First-principles data

DD-PBE0 on HSE06 geometries run on zinc-blende SiGe (F-43m), interstitial Zn, an ordered alloy, charge +1, spin 1/2, about Td symmetry, nucleus: Si with 4 Ge at 2.41 to 2.47 Å and 1 Zn at 2.50 Å, 2.5 Å from the atom with the most spin, mean of 4 alike (remark: the isotropic part lacks core polarization) finished: ²⁹Si isotropic hyperfine coupling constant = -54.6 MHz, ²⁹Si anisotropic hyperfine parameter b (with A∥ = a + 2b) = 0.67 MHz
r²SCAN run on amorphous indium-gallium oxide (1:2 In:Ga), O atom (bonded to 1 In and 2 Ga; 2.99 Å from the defect) at an O vacancy (charge 0; the missing O was bonded to 3 In and 1 Ga; nearest metals Ga at 1.8 Å, In at 2.0 Å, In at 2.0 Å, In at 2.8 Å and In at 3.6 Å) (remark: not checked against measurements; a learned potential made the glass; with the core hole its sign may differ) finished: O 1s binding energy shift in the initial-state approximation, relative to the O mean in the pristine film = -0.07 eV, initial-state O 1s core-level binding energy shift relative to the same atom in the defect-free structure = -0.17 eV
LC-ωPBE-D3(BJ)/SMD//B3LYP-D4 run on B–O bond breaking by HF₂⁻(aq) in the B(OH)₂-OSi(OH)₃ cluster model of borosilicate glass, with 1 more explicit water and 1 M etchant, adduct-forming associative path (remark: this method missed its lab check; the change with temperature is unreliable; with so few waters the barrier may be far off) finished: log₁₀(k_TST/s⁻¹) per bond (80 °C, [etchant] = 1 M) = 3.3
rev-vdW-DF2 run on reaction Pt(CH3)3(Cp)* → Pt(CH3)3* + (Cp)* on Si-terminated PtSi(011) (axes b < a < c) precovered with 3.8 N(CH3)2 per nm², slab cell with a surface area of 1.58 nm² (remark: DFT didn't follow the whole path) finished: d(Pt–C) at the transition state for the bond being cleaved = 3.47 Å, ν_imag of the transition state (magnitude, slab frozen) = 43 cm⁻¹, Bader charge on the adsorbate in the transition state (net) = -1.11 e, ZPE correction to Ea,fwd = -0.10 eV
BEEF-vdW + harmonic transition-state theory on rescaled rev-vdW-DF2 geometries and vibrations run on inward diffusion of H at the Si/Ti-terminated Ti5Si3(0001) surface, 2.1 H atoms/nm², from its most stable site up to 2.15 Å deep to that 2.15 to 4.3 Å deep, no tunneling (remark: not checked against measurements) finished: decadic logarithm of the 200 °C rate coefficient in s⁻¹ = 8.4, decadic logarithm of the 300 °C rate coefficient in s⁻¹ = 9.2, decadic logarithm of the 400 °C rate coefficient in s⁻¹ = 9.7
r2SCAN on r2SCAN+rVV10 geometries run on clean m-ZrO₂(1̄11), W atom (bonded to 6 F, and to O of the surface) of intact adsorbed WF6, surface coverage 0.75 nm⁻² (remark: at best metastable, as a reacted form is lower) finished: ground-state q_Bader(W) = 3.32 e
r2SCAN+rVV10//rev-vdW-DF2 run on Ni(CH₂CHCH₂)₂* dissociation to Ni(CH₂CHCH₂)* and CH₂CHCH₂* on Ni–Si-terminated NiSi(111) with an adlayer of 7.8 Ni atoms nm⁻², slab cell with a surface area of 1.16 nm² (remark: the same calculation in rev-vdW-DF2 missed its lab check on clean surfaces' barriers; the barrier may be far too high, as the path may not begin at the reactant's lowest pose) finished: apparent activation barrier, referenced to the gas-phase reactant = -4.02 eV
B3LYP-D4/C-PCM run on first transition state in the aqueous oxidation of the Si-H bond of Si(SiH3)3-H (a cluster model of silicon) by HO2⁻, 1 further explicit water, etchant at 1 mol/L, multistep oxidation; at this point: Si-O forms finished: interatomic distance r(Si-H) for the bond to the departing group = 1.539 Å, imaginary frequency magnitude = 76 cm⁻¹, d(Si–O) of the forming bond = 2.217 Å, bond angle between the attacking and departing groups = 176 °